Simulation summary

Formula & Symmetry & Method & Result \\
\hline
AgNiAlF6 & P-31c, #163 & r2SCAN+U & me* (∥ ab) 0.58 mₑ; me*[001] 0.56 mₑ \\
CuScS2 & C2/m, #12 & r²SCAN & effective mass of electrons at an angle of 3° to the crystallographic c axis 0.65 mₑ; electron mass parallel to the b-axis 0.84 mₑ; electron effective mass m* along a direction tilted 3° from the reciprocal axis a* 3.9 mₑ \\
TlPb2YCl8 & P2/m, #10 & r2SCAN+rVV10 & electron mass parallel to the b-axis 0.41 mₑ; effective electron mass at 3° to the ab-plane normal 1.4 mₑ; me* at 3° from a 4.4 mₑ \\
Ba2NpO3N & Immm, #71 & r²SCAN & electron mass parallel to the b-axis 3.4 mₑ; electron effective mass along a 5.1 mₑ \\
C5H5AgN2O2 & P21/c & r2SCAN+rVV10 & effective electron mass at 6° to the ab-plane normal 2.6 mₑ; me* at 6° from a 3.5 mₑ; electron mass parallel to the b-axis 5.0 mₑ \\
C12H19N3O4 & Pc, #7 & r2SCAN+rVV10 & effective electron mass at 7° to the ab-plane normal 5.7 mₑ; me* at 7° from a 22 mₑ \\
Na3Lu(CO3)3 & Ama2 & r²SCAN & electron mass parallel to the b-axis 0.72 mₑ; me*[001] 0.75 mₑ; electron effective mass along a 0.91 mₑ \\
Nd5Tc2O12 & C2/m, #12 & r²SCAN & me* at 5° from a 14 mₑ; electron mass parallel to the b-axis 15 mₑ; effective electron mass at 5° to the ab-plane normal 44 mₑ \\